Ta2TiMo9 (space group Immm) by vdW-DF-C09 (remark: doubtful: it includes the strain energy of another functional's geometry) -> E_form -0.14 eV per atom
NaGdSe2 (space group R-3m), under biaxial strain of -1.6% in the (0001) plane by HSE06 hybrid DFT -> largest on-site spin moment 7.033 Bohr magnetons, energy relative to the unstrained structure 4.218 meV per atom, average in-plane stress (σxx + σyy)/2 (tensile > 0) -1.643 GPa